DFT results

rVV10 gives substitutional Co on the Pt site (Co_Pt) in 1T-PtS₂ in P3̄m1, #164 (dopant: Co, 16.7%) (remark: doubtful) a total magnetic moment per cell of 0.141 Bohr magnetons and a maximum local spin moment of 0.037 Bohr magnetons.